Calculated properties

The (110) surface of Ti4NbRu5 (P4/mmm) (8.7 Å film) was studied in BLYP, where its DOS near E_F (about ±0.2 eV) equals 0.713 states/eV per atom. Within v2-sregTM, a (11-20) slab of Al3CuIr2Ru2 (R-3m, No. 166) (10.5 Å thick film) is found to have an E_vac − E_F of 4.93 eV. In at the Pd position (site 1 of 5) in Pd14MgSb (P4/mmm, No. 123) (substituted fraction x = 1/28) was studied in HSE06, where its DOS near E_F (about ±0.4 eV) equals 0.649 states/eV per atom. Within AM05, a (100) slab of Mn2CrSrF8 (Cmmm, No. 65) (10.5 Å thick film) (remark: not the ground state) is found to have an E_vac − E_F of 3.43 eV. A (10-10) slab of ZnTi2N (P63/mmc, No. 194) (12.9 Å thick film) was studied in PBEsol, where its DOS near E_F (about ±0.2 eV) equals 0.680 states/eV per atom. Within SOGGA, the neutral Bi self-interstitial in Cs4Ag2PBi (Amm2, No. 38) (32-atom simulation cell) is found to have a calculated largest gap near E_F of 0.350 eV and a calculated ε(lowest unoccupied) − ε(highest occupied) of 0.000 eV. Au at the Ti position in tetragonal lead titanate (substituted fraction x = 1/8) was studied in DD-RSH-CAM, where its calculated largest gap near E_F equals 2.402 eV, its calculated ε(lowest unoccupied) − ε(highest occupied) equals 2.402 eV, its total magnetization of the cell equals 1 μ_B and its highest spin magnetic moment among all atomic sites equals 0.795 μ_B. In4Ni2LuY (Amm2, No. 38) was studied in MACE-MPA-0 (machine-learned potential), where its bulk modulus equals 75 GPa. Within AM05, a (101) slab of Cu4HfY (P4/mmm, No. 123) (9.3 Å thick film) (remark: doubtful: it includes the strain energy of another functional's geometry) is found to have an E_surf of 2.12 J m-2. A (11-20) slab of NbTa2ZrN4 (P-6m2, No. 187) (4.5 Å thick film) was studied in r2SCAN+D3(BJ), where its E_surf equals 3.03 J m-2. Within r2SCAN+rVV10, a (100) slab of Y2NBi (P4/nmm, No. 129) (6.8 Å thick film) is found to have an E_vac − E_F of 3.34 eV. Within SevenNet-l3i5+D3(BJ) (machine-learned potential), La2OSe2 (Cmcm) is found to have a Debye temperature derived from elastic moduli of 251.8 K.